Computed values

Crystal & Symmetry & Case & Functional & Remark & Result \\
\hline
diffusion of the Sc vacancy along the coincidence interface of Al3Sc(111) with Ti-terminated TiN(111) & - & 1:4 coincidence cell, rotation angle 0°, TiN strained by -3.4% and -3.4% & DFT (PBEsol) & the same calculation in r2SCAN missed its lab check; an idealized interface & E$_m$ along [10$\bar{1}$] 2.24 eV; E$_m$ along [$\bar{1}$2$\bar{1}$] 2.24 eV; lowest-direction migration energy relative to bulk -1.28 eV; migration barrier in the easiest direction minus the bulk's, plus the segregation energy -1.20 eV \\
SnBr$_2$I⁻ + Br dissociation channel of electron attachment to an isolated SnBr$_3$I molecule & - & - & r2SCAN-D4//ωB97X-D3(BJ) & not checked against measurements & thermodynamic threshold (T = 0 K) -1.00 eV \\
reaction Ti(CH3C(CH3)O)* → Ti* + CH3C(CH3)O* on Si-terminated C54-TiSi2(111) & - & - & r2SCAN+rVV10//rev-vdW-DF2 & this method puts whole depositions too far uphill & reaction energy E$_{rxn}$, non-interacting separate adsorbates 0.79 eV \\
gas-phase dissociation CF3CF=CHF⁻ → CHFCFCF2⁻ + F & - & parent molecule: (Z)-1,2,3,3,3-pentafluoropropene & ωB97M-V//ωB97X-D3(BJ) & not checked against measurements; the ion is twisted about the double bond; the ion is at best metastable & D(0 K) 3.62 eV \\
the gas-phase dissociation MoF6 → MoF5 + F & - & - & PBE0-D3(BJ)//ωB97X-D3(BJ) & not checked against measurements & BDE at 0 K 3.60 eV \\
gaseous IrF & - & name: iridium monofluoride & ωB97X-D3(BJ) & - & Ir–F separation 1.865 angstrom \\
Ca2Ni3Ge2 & Pmma & r2SCAN structure, axes b < c < a & r2SCAN+SOC + Boltzmann transport with a constant mean free path & the same calculation in r2SCAN missed its lab check; so anisotropic that a polycrystal's value can lie far from the mean & n$_H$(295 K) from the magnitude of the mean Hall coefficient 2.93 ×10²² cm⁻³; ratio of Hall mobility to mean free path (in nm) at 295 K 1.05 cm2/V·s \\
gas-phase dissociation Ta(OMe)2 → Ta(OMe) + OCH3 & - & - & PBE0-D3(BJ)//ωB97X-D3(BJ) & not checked against measurements; a ground state's spin is unsure & BDE at 0 K 5.26 eV \\
R$_h$^h-stacked bilayer MoSe$_2$ (AbA AbA) & - & 1 GPa pressure applied perpendicular to the layers, first letter is the lowest site, anion sites in capitals & r2SCAN+rVV10 & not checked against measurements & relative enthalpy ΔH with respect to AbA BcB stacking 106.75 meV per unit cell; vertical separation between the closest atomic planes of neighboring layers 3.714 angstrom \\
Al4Ca & I4/mmm & interstitial Al & LAK + defect scattering theory & not checked against measurements; less reliable, as a host atom has left its site & orientationally averaged specific residual resistivity (dilute limit) 24.3 μΩ cm per at.% \\
substrate-free ZrO$_2$ film 8 cation layers thick, cut parallel to the (112) plane of the tetragonal P42/nmc crystal & - & Miller indices based on a 3.6 × 3.6 × 5.2 Å unit cell, replacement of 3 O with 2 N, 1 such per 37 Å² cell on each surface & r2SCAN+rVV10 & not checked against measurements; it may have no barrier to the lower form; only metastable & separation of cation layers 1 and 2 (layer 1 at the face with the higher vacuum level) 1.428 angstrom; separation of cation layers 2 and 3 (layer 1 at the face with the higher vacuum level) 1.968 angstrom; separation of cation layers 3 and 4 (layer 1 at the face with the higher vacuum level) 1.796 angstrom; separation of cation layers 4 and 5 (layer 1 at the face with the higher vacuum level) 1.838 angstrom; separation of cation layers 5 and 6 (layer 1 at the face with the higher vacuum level) 1.830 angstrom; separation of cation layers 6 and 7 (layer 1 at the face with the higher vacuum level) 1.911 angstrom \\
loss of one H atom from adsorbed CCCCHO to the Ru(10$\bar{1}$1) surface, leaving CCCCO* and H* & - & - & harmonic transition-state theory on r2SCAN+rVV10//rev-vdW-DF2 & the same calculation in rev-vdW-DF2 missed its lab check on barriers & log₁₀ of the forward rate constant k$_f$ (s⁻¹) at 200 °C 5.9; log₁₀ of the forward rate constant k$_f$ (s⁻¹) at 300 °C 7.3; log₁₀ of the forward rate constant k$_f$ (s⁻¹) at 400 °C 8.2; log10(k$_{rev}$/s⁻¹) at 300 °C, per site at unit coverages 6.4 \\
SiO$_2$(101) (α-cristobalite, single SiOH: 4.9 nm⁻²) & - & O atom (in C3H9O3Si; bonded to O and C; accepting an H bond from O) of the adsorbed product of the step O-SiMe3* + O3 → O-SiMe2(OOOMe)* (earlier: SiMe3(NMe2) binds at O-H and loses NMe2 as HNMe2), adsorbed at a surface density of 0.61 × 10¹⁴ per cm² & r2SCAN ΔSCF on r2SCAN+rVV10 geometries & its lab check passed, but had no case like this; the product may have lower forms & O 1s CLS in the initial-state approximation, relative to the substrate peak 2.57 eV \\
gaseous AlO2 & - & name: aluminium dioxide & PBE0-D3(BJ)//ωB97X-D3(BJ) & not checked against measurements; a ground state's spin is unsure & adiabatic ionization potential with rearrangement of the cation 9.95 eV \\
the aqueous cleavage of the Si-Br bond of Si(SiH3)3-Br (a cluster model of silicon after a halogen's etch) by water (helped by NH3) & - & 3 further explicit waters, etchant at 1 mol/L, direct path with no adduct & ωB97M-V/SMD//B3LYP-D4 & this method missed its lab check; the change with temperature is unreliable; rough, as its top isn't a saddle & overall free-energy barrier ΔG‡ (80 °C, largest climb from the reactants or any earlier minimum) 39.8 kJ mol⁻¹; log10 of the reaction rate per bond in 1/s from the Eyring equation at 80 °C with 1 M etchant 7.0 \\
amorphous phase of In-Ga-Zn-O with 3:2:1 cation stoichiometry & - & In atom (neighbours O at 2.10, 2.12, 2.12, 2.17 and 2.19 Å; nearest metal Ga at 3.00 Å; 3.94 Å from the defect) at an O vacancy (charge +1; the missing O was bonded to 1 In, 1 Ga and 2 Zn; nearest metals Ga at 1.9 Å, Zn at 2.2 Å, Zn at 2.2 Å, In at 2.4 Å and In at 3.5 Å) & LAK on r2SCAN geometries & a learned potential made the glass; it may ionize in a larger cell; this form is never the stable one in HSE06 & atomic s spin population ρ$_s$ in the PAW sphere 0.003 electrons; α minus β p-electron population in the atom's PAW sphere 0.001 electrons; n$_d$↑ − n$_d$↓ in the atom's PAW sphere 0.000 electrons \\